MgCu₂SiSe₄ in #121
functional: GAM
remark: doubtful: it includes the strain energy of another functional's geometry
ΔEf: -0.3 eV/atom

CdZn3S2Se2 in Amm2
functional: r2SCAN meta-GGA
ΔEf: -0.8 eV/atom

ordered PbSe₀.₅Te₀.₅ in #31
functional: MS2
remark: doubtful: it includes the strain energy of another functional's geometry
ΔEf: -0.4 eV/atom

ordered AlSb₀.₅As₀.₅ in #65
functional: r2SCAN meta-GGA
ΔEf: -0.3 eV/atom

Zr₅Ti₃Au₂Ag₂ in #44
functional: PET-OMat-S (machine-learned potential)
ΔEf: -0.2 eV/atom

Ag₃Cu₄ in #139
functional: DFT-LDA
remark: doubtful: it includes the strain energy of another functional's geometry
ΔEf: 0.1 eV/atom

TaNb₂Mo₂W₆ in #8
functional: MACE-MPA-0 (machine-learned potential)
ΔEf: -0.1 eV/atom

LaZrNi4Ga2 in P-6m2
functional: GGA-PBEsol
ΔEf: -0.5 eV/atom

V₃Mo in #225
functional: MACE-MPA-0 (machine-learned potential)
ΔEf: -0.1 eV/atom

In2MnTi2S6 in C2/m
functional: SevenNet-l3i5 (machine-learned potential)
ΔEf: -0.9 eV/atom

Pt₈PdAl₂ in #12
functional: TM
remark: doubtful: it includes the strain energy of another functional's geometry
ΔEf: -0.5 eV/atom

IrSnSe₄ in #12
functional: optB86b-vdW
remark: doubtful: it includes the strain energy of another functional's geometry
ΔEf: -0.3 eV/atom

MgScZn3 in Cmcm
functional: OFR2
remark: doubtful: it includes the strain energy of another functional's geometry
ΔEf: -0.3 eV/atom

ZrTa₄C₃ in #194
functional: WC
ΔEf: -0.6 eV/atom

Ga₄Al₆P₅Sb₅ in #8
functional: GGA-PBEsol
ΔEf: -0.2 eV/atom

niobium(V) oxide in #11
functional: MS1
remark: doubtful: it includes the strain energy of another functional's geometry
ΔEf: -2.7 eV/atom
experiment: Nb2O5 (phase not stated): formation enthalpy -455.2 kcal/mol (298 K, combustion calorimetry)

V₂Al₃ in #83
functional: r2SCAN meta-GGA
ΔEf: -0.3 eV/atom

Sc₃Co₂Zn in #123
functional: mBEEF
remark: doubtful: it includes the strain energy of another functional's geometry
ΔEf: -0.4 eV/atom

Mg2ScTiRh2Pt2 in P-42m
functional: GGA-PBEsol
ΔEf: -0.8 eV/atom

BaZnIn in C2/m
functional: PET-OMat-S (machine-learned potential)
remark: doubtful: it relaxed to a cell whose proportions differ from the given one's by over 8%
ΔEf: -0.3 eV/atom

Zr₄AgAu₃Zn₈ in #44
functional: PET-OMAD-S (machine-learned potential)
ΔEf: -0.4 eV/atom

LaY₅Al₄ in #123
functional: BEEF-vdW
remark: doubtful: it includes the strain energy of another functional's geometry
ΔEf: -0.3 eV/atom

Pd₂FePt₃Co₂Ni₂ in #107
functional: r2SCAN meta-GGA
remark: doubtful: it includes the strain energy of another functional's geometry
ΔEf: -0.1 eV/atom

MgAg₂SiTe₄ in #121
functional: PET-MAD-S 1.6+D3(BJ) (machine-learned potential)
ΔEf: -0.3 eV/atom